CO2 on clean W(110), intact molecule, surface coverage 0.88 nm^-2
functional: rev-vdW-DF2
remark: at best metastable, as a reacted form is lower in r2SCAN+rVV10
shortest C-W bond length between adsorbate and surface: 2.10 Å